Simulation summary

We ran SOGGA on ordered CdS0.75Se0.25 [Pmm2] (remark: without LO-TO splitting) and found that its highest optical phonon frequency at Γ is 292 cm-1. When Al5 W1 [R-3c] is calculated with DFT-PBEsol, the density of electronic states g(E) within roughly 0.4 eV on either side of the Fermi level is 0.270 states/eV per atom. When As2 Si1 Sr1 [I-42d] is calculated with PET-OMat-S (machine-learned potential), the volume is 26.0 Å³ per atom. When La4 O9 Y2 [P3m1] is calculated with DFT-PBEsol, the softest optical mode frequency at q = 0 (negative if unstable) is 53.43 cm-1, the orientationally averaged electronic relative permittivity εr,∞ is 4.786, the κl,avg (300 K) is 2.809 W/(m K), the in-plane (⊥ c) lattice thermal conductivity at 300 K is 2.920 W/(m K), the lattice contribution to the c-axis thermal conductivity at 300 K is 2.588 W/(m K) and the average κL at 300 K (isotopically pure) is 2.810 W/(m K). We ran AK13 on Lu2S2Te [Immm] (remark: doubtful) and found that its conduction-band effective mass is 0.47 m₀. When Rh5Zn [P4/mmm] is calculated with SevenNet-0 (machine-learned potential), the ΔHf is -0.07 eV per atom. We ran DFT-r2SCAN on ordered Ge0.25Si0.75 [Cmcm] (-0.75% equibiaxial strain in (001)) and found that its energy relative to the unstrained structure is 1.618 meV/atom and its ⟨σ∥⟩ (tension positive) is -1.601 GPa. When BeHgZnS3 [Imm2] (+0.75% biaxial strain in the (100) plane) is calculated with ωB97X, the calculated energy gap is 7.09 eV.